Within r²SCAN, Be2Sn2P3As in C2 is found to have a computed maximum bandgap in the neighbourhood of the Fermi energy of 1.067 eV and a computed highest occupied to lowest unoccupied eigenvalue gap of 1.067 eV.